Calculated properties

Q: What does r2SCAN+rVV10 give for the reaction C2H3O2* + H2O → AcOH + OH* at a full inhibitor layer of acetic acid (bound by AcOH + OH* → C2H3O2* + H2O; 4.1 per nm²) on OH-terminated amorphous TiO2 (4.1 OH nm⁻²) (cell footprint 1.46 nm²) (remark: one patch of a glass that a learned potential made)?
A: The Bader net atomic charge of the reacting C at the saddle point is 1.68 e and the Bader net atomic charge of the reacting H at the saddle point is 0.64 e.